Computed values

SevenNet-0 (machine-learned potential) predicts that HfPtCuIn (F-43m) has a formation energy of -0.56 eV atom⁻¹.